Computed values

| Formula | Symmetry | System | Theory | Result |
|---|---|---|---|---|
| Co3Pd5 | P4/mmm | Ir dopant on a Co site (Ir_Co) (site 2 of 2), Ir doping level: 8.33% | DFT (PBEsol) | length of lattice vector a 2.669 Å; unit-cell parameter c 14.91 Å; mean distance between the dopant and its 12 nearest neighbours 2.657 Å; relative change in mean atomic volume 0.897 % |
| In5Ga3Se8 | P3m1 | Si substituting for In (site 5 of 5), 1 in 15 | r²SCAN+D3(BJ) | length of lattice vector a 3.904 Å; unit-cell parameter c 33.11 Å; mean distance between the dopant and its 4 nearest neighbours 2.445 Å; relative change in mean atomic volume -1.017 % |
| TiGeO4 | P2_12_12 | Ga dopant on a Ge site (Ga_Ge), 1-in-8 replacement | DFT (r2SCAN) | length of lattice vector a 4.440 Å; lattice constant b 4.835 Å; unit-cell parameter c 5.445 Å; mean distance between the dopant and its 6 nearest neighbours 1.983 Å; relative change in mean atomic volume 0.722 % |
| WFePt2 | P4/mmm | Hf substituting for W, 1 in 8 | DFT (PBEsol) | length of lattice vector a 2.731 Å; unit-cell parameter c 7.717 Å; mean distance between the dopant and its 12 nearest neighbours 2.793 Å; relative change in mean atomic volume 0.741 % |
| ordered Mg0.75Zn0.25O | P-43m | Ga dopant on a Zn site (Ga_Zn), 1-in-4 replacement | DFT (r2SCAN) | length of lattice vector a 4.571 Å; mean distance between the dopant and its 4 nearest neighbours 1.904 Å; relative change in mean atomic volume 1.044 % |
| ordered Cd0.75Zn0.25Te | Cm | - | DFT (PBEsol) | length of lattice vector a 16.74 Å; lattice constant b 4.503 Å; unit-cell parameter c 7.810 Å; mass density 5.816 g/cm³; average nearest-neighbor distance ⟨dNN⟩ 2.723 Å; ∠(a, c) of the conventional cell 117.7 degrees |
| Cd4ZnSe2Te3 | Imm2 | - | hybrid DFT (HSE06) | length of lattice vector a 4.464 Å; lattice constant b 4.465 Å; unit-cell parameter c 31.54 Å; mass density 5.577 g/cm³; average nearest-neighbor distance ⟨dNN⟩ 2.706 Å; shortest interatomic contact 2.677 Å |
| VRu4Ge3 | I4/mmm | - | DFT (r2SCAN) | length of lattice vector a 4.239 Å; unit-cell parameter c 12.05 Å; mass density 10.33 g/cm³; average nearest-neighbor distance ⟨dNN⟩ 2.578 Å; shortest interatomic contact 2.569 Å |